DFT results

Pd₂CuAg in R3m
functional: r2SCAN
volume-normalized absorption cross section of a small nanosphere in water (400–700 nm): 20 μm²/μm³
volume-normalized absorption cross section of a small nanosphere in water (700–1350 nm): 5.1 μm²/μm³

NaTlReCl6 in P-31c
functional: r2SCAN+rVV10
abs(CQ) for Cl: 30.1 MHz
highest NQR transition frequency for Cl: 15.1 MHz